Computed values

AlPt6Rh in P4/mmm, tetragonal / r²SCAN / absorption of a small sphere in water (400 to 700 nm) 13 μm²/μm³ / absorption of a small sphere in water (700 to 1350 nm) 3.2 μm²/μm³
As2Lu3Se in P-3m1, trigonal / r²SCAN / absorption of a small sphere in water (400 to 700 nm) 7.0 μm²/μm³ / absorption of a small sphere in water (700 to 1350 nm) 19 μm²/μm³
BaCaPt2Sn4 in Amm2 / r²SCAN / absorption of a small sphere in water (400 to 700 nm) 16 μm²/μm³ / absorption of a small sphere in water (700 to 1350 nm) 8.4 μm²/μm³
CuZn2Zr in F-43m, cubic / r²SCAN / absorption of a small sphere in water (400 to 700 nm) 14 μm²/μm³ / absorption of a small sphere in water (700 to 1350 nm) 6.7 μm²/μm³
GaRh4Sn3Sr2 in P-4m2, tetragonal / r²SCAN / absorption of a small sphere in water (400 to 700 nm) 26 μm²/μm³ / absorption of a small sphere in water (700 to 1350 nm) 5.6 μm²/μm³
As4CaPd3Sr2 in P-4m2, tetragonal / r²SCAN / absorption of a small sphere in water (400 to 700 nm) 22 μm²/μm³ / absorption of a small sphere in water (700 to 1350 nm) 11 μm²/μm³
MoZn3 in Cmmm, orthorhombic / r²SCAN / absorption of a small sphere in water (400 to 700 nm) 12 μm²/μm³ / absorption of a small sphere in water (700 to 1350 nm) 4.6 μm²/μm³
MgNi3Sn3 in R-3, rhombohedral / r²SCAN / absorption of a small sphere in water (400 to 700 nm) 16 μm²/μm³ / absorption of a small sphere in water (700 to 1350 nm) 6.8 μm²/μm³
Nb3Ta3Ti in P21/m, monoclinic / r²SCAN / absorption of a small sphere in water (400 to 700 nm) 17 μm²/μm³ / absorption of a small sphere in water (700 to 1350 nm) 3.6 μm²/μm³
Nb2W5 in R-3m / r²SCAN / absorption of a small sphere in water (400 to 700 nm) 12 μm²/μm³ / absorption of a small sphere in water (700 to 1350 nm) 4.1 μm²/μm³
CaCu4Si2 in Cmmm, orthorhombic / r²SCAN / absorption of a small sphere in water (400 to 700 nm) 23 μm²/μm³ / absorption of a small sphere in water (700 to 1350 nm) 7.1 μm²/μm³
Y3Rh4Sn in R-3m / r²SCAN / absorption of a small sphere in water (400 to 700 nm) 18 μm²/μm³ / absorption of a small sphere in water (700 to 1350 nm) 7.9 μm²/μm³
MgPd4Zn2Sn in P4/mmm / r²SCAN / absorption of a small sphere in water (400 to 700 nm) 34 μm²/μm³ / absorption of a small sphere in water (700 to 1350 nm) 2.3 μm²/μm³
AuCuNi in Cmcm, orthorhombic / r²SCAN / absorption of a small sphere in water (400 to 700 nm) 19 μm²/μm³ / absorption of a small sphere in water (700 to 1350 nm) 4.7 μm²/μm³
FeCuGe in P4/nmm / r²SCAN / absorption of a small sphere in water (400 to 700 nm) 15 μm²/μm³ / absorption of a small sphere in water (700 to 1350 nm) 6.4 μm²/μm³
Al2MnNb6 in P-62m, hexagonal / r²SCAN / absorption of a small sphere in water (400 to 700 nm) 11 μm²/μm³ / absorption of a small sphere in water (700 to 1350 nm) 3.9 μm²/μm³
Au9BaCa2 in R-3m, rhombohedral / r²SCAN / absorption of a small sphere in water (400 to 700 nm) 32 μm²/μm³ / absorption of a small sphere in water (700 to 1350 nm) 3.9 μm²/μm³
Ag6Sr2Zn in P-3m1, trigonal / r²SCAN / absorption of a small sphere in water (400 to 700 nm) 31 μm²/μm³ / absorption of a small sphere in water (700 to 1350 nm) 3.3 μm²/μm³
BiCa2Pd4Sb3 in P-4m2, tetragonal / r²SCAN / absorption of a small sphere in water (400 to 700 nm) 28 μm²/μm³ / absorption of a small sphere in water (700 to 1350 nm) 5.7 μm²/μm³
CrMoNb2 in Imma, orthorhombic / r²SCAN / absorption of a small sphere in water (400 to 700 nm) 9.6 μm²/μm³ / absorption of a small sphere in water (700 to 1350 nm) 3.9 μm²/μm³
As2CuSn in Pmn21, orthorhombic / r²SCAN / absorption of a small sphere in water (400 to 700 nm) 16 μm²/μm³ / absorption of a small sphere in water (700 to 1350 nm) 9.4 μm²/μm³
AuCaGa in P-6m2, hexagonal / r²SCAN / absorption of a small sphere in water (400 to 700 nm) 27 μm²/μm³ / absorption of a small sphere in water (700 to 1350 nm) 5.0 μm²/μm³
AlFe5Ti4 in P4/mmm, tetragonal / r²SCAN / absorption of a small sphere in water (400 to 700 nm) 6.9 μm²/μm³ / absorption of a small sphere in water (700 to 1350 nm) 2.3 μm²/μm³
CaGa2MgPd in Imm2, orthorhombic / r²SCAN / absorption of a small sphere in water (400 to 700 nm) 22 μm²/μm³ / absorption of a small sphere in water (700 to 1350 nm) 5.1 μm²/μm³
Ag3F8Pd in R-3m, rhombohedral / r²SCAN / absorption of a small sphere in water (400 to 700 nm) 21 μm²/μm³ / absorption of a small sphere in water (700 to 1350 nm) 8.3 μm²/μm³
AsEuGeRu2 in I4mm, tetragonal / r²SCAN / absorption of a small sphere in water (400 to 700 nm) 16 μm²/μm³ / absorption of a small sphere in water (700 to 1350 nm) 7.9 μm²/μm³
V4SiC2As in P-6m2 / r²SCAN / absorption of a small sphere in water (400 to 700 nm) 15 μm²/μm³ / absorption of a small sphere in water (700 to 1350 nm) 4.2 μm²/μm³
MgPRu in P4/nmm, tetragonal / r²SCAN / absorption of a small sphere in water (400 to 700 nm) 14 μm²/μm³ / absorption of a small sphere in water (700 to 1350 nm) 7.0 μm²/μm³
InMg3Sn2 in C2/c, monoclinic / r²SCAN / absorption of a small sphere in water (400 to 700 nm) 7.6 μm²/μm³ / absorption of a small sphere in water (700 to 1350 nm) 2.4 μm²/μm³
AuGaLa in P-6m2, hexagonal / r²SCAN / absorption of a small sphere in water (400 to 700 nm) 20 μm²/μm³ / absorption of a small sphere in water (700 to 1350 nm) 5.7 μm²/μm³
AgGa3Y2 in Fmmm, orthorhombic / r²SCAN / absorption of a small sphere in water (400 to 700 nm) 18 μm²/μm³ / absorption of a small sphere in water (700 to 1350 nm) 6.4 μm²/μm³
LaYPd3 in Cmcm / r²SCAN / absorption of a small sphere in water (400 to 700 nm) 15 μm²/μm³ / absorption of a small sphere in water (700 to 1350 nm) 7.7 μm²/μm³